Within r2SCAN ΔSCF on r2SCAN+rVV10 geometries, a surface Hf atom (bonded to 4 O, and to Cl of the adsorbate; 0.8 Å below the adsorbate-free surface's top heavy atom) beside reacted HCl (split into Cl (on Hf) and H (on O)) on bare monoclinic HfO2(001) (coverage 0.95 per nm²) (remark: its lab check passed, but had no case like this; the surface is metastable, as it has a lower form; other products may be lower; less sure for a transition metal in a compound) is found to have a Hf 4f7/2 binding energy shift relative to the substrate peak of -0.04 eV, an initial-state contribution to the Hf 4f7/2 core-level shift relative to the substrate peak of -0.26 eV and a final-state (screening) contribution to the Hf 4f7/2 binding energy shift from the substrate line of 0.22 eV.